DFT results

substrate-free HfO$_{2}$ film with a thickness of 6 cation layers, cut parallel to the (001) plane of the polar Pca21 crystal, P ∥ c, 1×2 supercell of area 52 Å², 2 OH⁻/H⁺ adsorbate pairs on the +/− polar faces, 2 Lu on Hf sites plus 1 V_O, dopants in the first cation layer at the − face
functional: LDA on r2SCAN+rVV10 geometries
remark: not checked against measurements
solution energy (taking up bixbyite Lu2O3 and giving off monoclinic HfO2): -0.383 eV per Lu